We ran GGA-PBEsol on orthorhombic Sr<sub>2</sub>Ga (210) (space group Pnma, #62) and found that its workfunction is 2.8 eV.
When Mg2HgTe3 (space group Imm2) (temperature: 300, mass of: Hg, mass: 24.3) is calculated with Boltzmann equation in r2SCAN+rVV10, with Hg's mass set to 24.3, the wave-like tunneling fraction of the lattice thermal conductivity at 300 K from the Boltzmann transport equation in r2SCAN with the mass of one element altered is 3.00 %, the 4-phonon to total scattering rate ratio τ<sub>4ph</sub>⁻¹/τ<sub>tot</sub>⁻¹ for heat-carrying modes with one element's mass rescaled (phonon BTE, r2SCAN, 300 K) is 30.0 %, the phonon MFP at 50% κ<sub>L</sub> accumulation at 300 K from the r2SCAN BTE with the atomic mass of one element modified is 113.9 nm, the lattice thermal conductivity along the a axis at 300 K from the Boltzmann transport equation in r2SCAN with the atomic mass of one element changed is 3.66 W m-1 K-1, the b-direction κ<sub>ph</sub> at 300 K from the Peierls–Boltzmann equation at the r²SCAN level, with one element assigned a different atomic mass is 4.52 W m-1 K-1 and the κ<sub>ph</sub> ∥ c (300 K, phonon BTE, DFT-r2SCAN, modified mass for one element) is 3.99 W m-1 K-1.
When MgNiP2O7 (space group C2) is calculated with HSE06, on the structure from r2SCAN+U, of the electrons alone, at long wavelengths, the refractive index anisotropy (Δn) is 0.022 and the index of refraction is 1.688.
We ran r2SCAN+DMFT at 600 K with a fixed double counting on tetragonal SmMn<sub>4</sub>Al<sub>8</sub> (space group I4/mmm, #139) and found that its relative change in ρ at one-tenth of the assumed scattering rate is 23 %, its S²σ (paramagnetic, DMFT, T = 600 K) is 0.1 μW/(cm K²) and its κ<sub>e</sub>(600 K) from paramagnetic DMFT is 12.0 W m-1 K-1.
We ran r2SCAN+rVV10 on orthorhombic SiTe (space group Cmc2<sub>1</sub>, #36) and found that its calculated band gap volume deformation potential is -1.08 eV, its pressure coefficient of the energy gap (dE_g/dp) is 47.2 meV per GPa and its calculated change in the minimum direct gap per unit volumetric strain is -1.80 eV.
When pyrochlore Gd<sub>2</sub>Zr<sub>2</sub>O<sub>7</sub> is calculated with r2SCANh, the calculated direct gap E<sub>g</sub>^dir is 4.54 eV, the calculated density is 6.87 g/cm³ and the decomposition energy ΔE<sub>d</sub> (compound minus competing phases) is 15 meV atom⁻¹.
When tetragonal GaCrSbO<sub>6</sub> (space group P4<sub>2</sub>nm, #102) is calculated with HSE (remark: without scattering by spins), the κ<sub>L</sub> along a at 300 K (HSE06, BTE) is 14.61 W m-1 K-1, the κ<sub>L</sub> along b at 300 K (BTE, HSE06) is 14.61 W m-1 K-1, the BTE-predicted c-direction phonon thermal conductivity κ<sub>ph</sub> at 300 K in HSE06 is 15.16 W m-1 K-1, the average isotopically pure lattice thermal conductivity at 300 K (BTE, HSE06) is 14.91 W m-1 K-1 and the lattice thermal conductivity along the most conductive direction at 300 K from the Boltzmann transport equation with HSE06 is 15.16 W m-1 K-1.
When rhombohedral As<sub>2</sub>TeSe<sub>2</sub> (space group R3m, #160) is calculated with r2SCAN+rVV10, the net spin moment is 0.0 μ_B/atom.